gas-phase dissociative electron attachment e⁻ + Ga(EtCp)Me2 → Ga(EtCp)Me + CH3⁻ by r2SCAN-D4//ωB97X-D3(BJ) (remark: not checked against measurements) => thermochemical reaction threshold ΔE(0 K) 3.04 eV
electron-impact cracking of SF$_5$Br gas to SF$_5$⁺ + Br + 2e⁻ by B2GP-PLYP-D3(BJ)//ωB97X-D3(BJ) (remark: not checked against measurements) => thermochemical reaction threshold ΔE(0 K) 11.46 eV
the gas-phase dissociative ionization e⁻ + PhCOOH → Ph + HOCO⁺ + 2 e⁻, parent molecule: benzoic acid by CCSD(T)//ωB97X-D3(BJ) => thermochemical reaction threshold ΔE(0 K) 12.65 eV
gas-phase ion-pair formation e⁻ + ZrCpF2 → ZrCpF⁺ + F⁻ + e⁻ by ωB97M-V//ωB97X-D3(BJ) (remark: not checked against measurements) => thermochemical reaction threshold ΔE(0 K) 9.35 eV
gas-phase dissociative ionization e⁻ + Ir(C5Me5)(CO)2 → Ir(C5Me5)(CO) + CO⁺ + 2 e⁻ by r2SCAN-D4//ωB97X-D3(BJ) (remark: not checked against measurements; a ground state's spin is unsure) => thermochemical reaction threshold ΔE(0 K) 16.85 eV
gas-phase dissociative ionization e⁻ + IrCp(C2Me2) → IrCp⁺ + MeC≡CMe + 2 e⁻, C2Me2: 2-butyne by PBE0-D3(BJ)//ωB97X-D3(BJ) (remark: not checked against measurements) => thermochemical reaction threshold ΔE(0 K) 10.90 eV
dissociative electron attachment to gas-phase AlFBr yielding Br⁻ and AlF by ωB97M-V//ωB97X-D3(BJ) (remark: not checked against measurements) => thermochemical reaction threshold ΔE(0 K) -1.25 eV
gas-phase EI fragmentation pathway SnF$_4$(CO) + e⁻ → SnF$_3$(CO) + F⁺ + 2e⁻ by B2GP-PLYP-D3(BJ)//ωB97X-D3(BJ) (remark: not checked against measurements) => thermochemical reaction threshold ΔE(0 K) 22.00 eV
gas-phase ion-pair dissociation e⁻ + GeF$_2$(NH$_2$) → GeF(NH$_2$)⁺ + F⁻ + e⁻ by CCSD(T)//ωB97X-D3(BJ) (remark: not checked against measurements) => thermochemical reaction threshold ΔE(0 K) 9.51 eV
gas-phase dissociative ionization e⁻ + Hf(NMe2)3(NEtMe) → Hf(NMe2)3⁺ + NEtMe + 2 e⁻ by r2SCAN-D4//ωB97X-D3(BJ) (remark: not checked against measurements) => thermochemical reaction threshold ΔE(0 K) 9.09 eV
gas-phase dissociative ionization e⁻ + SnMe3(OiPr) → SnMe3⁺ + OiPr + 2 e⁻ by B2GP-PLYP-D3(BJ)//ωB97X-D3(BJ) (remark: not checked against measurements) => thermochemical reaction threshold ΔE(0 K) 9.93 eV
electron-impact cracking of LuI$_3$ gas to LuI$_2$⁺ + I + 2e⁻ by r2SCAN-D4//ωB97X-D3(BJ) (remark: not checked against measurements) => thermochemical reaction threshold ΔE(0 K) 10.58 eV
the gas-phase ion-pair formation e⁻ + SnMe3(O2CH) → SnMe3⁺ + O2CH⁻ + e⁻ by B2GP-PLYP-D3(BJ)//ωB97X-D3(BJ) (remark: not checked against measurements) => thermochemical reaction threshold ΔE(0 K) 7.11 eV
the gas-phase dissociative ionization e⁻ + BMe(NH3) → BMe + NH3⁺ + 2 e⁻ by PBE0-D3(BJ)//ωB97X-D3(BJ) (remark: not checked against measurements) => thermochemical reaction threshold ΔE(0 K) 10.51 eV
electron-impact ion-pair formation from gas-phase P(CF$_3$)$_3$ producing P(CF$_3$)$_2$⁻ and CF$_3$⁺ by r2SCAN-D4//ωB97X-D3(BJ) (remark: not checked against measurements) => thermochemical reaction threshold ΔE(0 K) 9.18 eV
formation of InBr$_3$⁺, InBr$_3$ and 2 outgoing electrons by electron impact on gas-phase [InBr$_3$]2 by B2GP-PLYP-D3(BJ)//ωB97X-D3(BJ) (remark: not checked against measurements) => thermochemical reaction threshold ΔE(0 K) 11.49 eV
gas-phase dissociative ionization e⁻ + SiMe2(NMe2) → SiMe(NMe2) + CH3⁺ + 2 e⁻ by ωB97M-V//ωB97X-D3(BJ) (remark: not checked against measurements) => thermochemical reaction threshold ΔE(0 K) 11.68 eV
gas-phase dissociative electron attachment e⁻ + HfH(NMe2)3 → HfH(NMe2)2⁻ + NMe2 by PBE0-D3(BJ)//ωB97X-D3(BJ) (remark: not checked against measurements) => thermochemical reaction threshold ΔE(0 K) 4.13 eV
electron-impact cracking of SiHFClI gas to SiHClI⁺ + F + 2e⁻ by CCSD(T)//ωB97X-D3(BJ) (remark: not checked against measurements) => thermochemical reaction threshold ΔE(0 K) 14.05 eV
the gas-phase dissociative electron attachment e⁻ + PH2(OtBu) → PH(OtBu) + H⁻ by B2GP-PLYP-D3(BJ)//ωB97X-D3(BJ) (remark: not checked against measurements) => thermochemical reaction threshold ΔE(0 K) 2.63 eV
gas-phase EI fragmentation pathway HfHCl$_2$ + e⁻ → HfCl$_2$ + H⁺ + 2e⁻ by B2GP-PLYP-D3(BJ)//ωB97X-D3(BJ) (remark: not checked against measurements; spin-contaminated) => thermochemical reaction threshold ΔE(0 K) 16.55 eV
gas-phase OH⁺ formation via e⁻ + SiCl(OH)$_2$ → SiCl(OH) + OH⁺ + 2e⁻ by ωB97M-V//ωB97X-D3(BJ) (remark: not checked against measurements) => thermochemical reaction threshold ΔE(0 K) 16.23 eV
Sn(OH)2⁺ formation from gas-phase SnH(OH)2 (e⁻ + SnH(OH)2 → Sn(OH)2⁺ + H + 2e⁻) by r2SCAN-D4//ωB97X-D3(BJ) (remark: not checked against measurements) => thermochemical reaction threshold ΔE(0 K) 10.28 eV
gas-phase electron-impact dissociative ionization e + CH$_2$FCH$_2$ → CH$_2$F⁺ + CH$_2$ + 2e, parent molecule: 2-fluoroethyl radical by ωB97M-V//ωB97X-D3(BJ) (remark: not checked against measurements) => thermochemical reaction threshold ΔE(0 K) 13.25 eV